First-principles data

[rev-vdW-DF2] Ta(CH3O)4N(ads) on nitrogen-terminated ε-TaN(10-11): closest Ta(ads)–N(surf) contact = 2.14 Å, shortest bond between an Ta atom of the adsorbate and an Ta atom of the surface = 2.99 Å, closest O(ads)–Ta(surf) contact = 2.06 Å, closest N(ads)–Ta(surf) contact = 2.01 Å, maximum Ta–O bond distance in the adsorbate = 2.44 Å, maximum C–O bond distance in the adsorbate = 1.44 Å